DFT results

At the DFT-PBEsol level, Cs₂SnGeI₆ (space group R3m) (ε_[112̄0] = +2%, uniaxial) shows an average lateral strain of -0.646 %.
According to DFT-r2SCAN, NbSi2O6 (space group P-31m) (+0.75% uniaxial strain along [0001]) has an average lateral strain of -0.180 %.
According to DFT-r2SCAN, Nb₅Mo₃ intermetallic (space group P4/mmm) (ε_[001] = -2.4%, uniaxial) has an average lateral strain of 0.632 %.
At the DFT-r2SCAN level, hexagonal WSi2 (space group P6222) (+0.8% uniaxial strain along [1-100]) shows an average lateral strain of -0.156 %.
At the HSE06+D3 level, HfSn₂SSe₅ (space group P3m1) (ε_[11̄00] = +0.75%, uniaxial) shows an average lateral strain of -0.185 %.
According to DFT-PBEsol, Ni₃Pt₄Cu intermetallic (space group P4/mmm) (ε_[001] = +2%, uniaxial) has an average lateral strain of -0.687 %.
At the r2SCAN+D3(BJ) level, titanium tin tantalum sulfide (TiSnTaS₆) (space group P3m1) (ε_[112̄0] = -0.5%, uniaxial) shows an average lateral strain of 0.111 %.
According to DFT-r2SCAN, Hf₄ZrRh intermetallic (space group P4/mmm) (ε_[001] = +0.5%, uniaxial) has an average lateral strain of -0.175 %.